{"formula": "sigma-5 (310)[001] symmetric tilt grain boundary in fcc Al with Ti impurity", "case": "on an Al site at a distance of 1.8 Å from the grain boundary plane, 1 solute atom per 1.01 nm² of boundary", "xc": "DFT (r2SCAN)", "remark": "this method missed its lab check; may depend on the cell's size", "ΔE_seg (bulk Al substitutional reference, negative = exothermic segregation) [eV]": 0.35}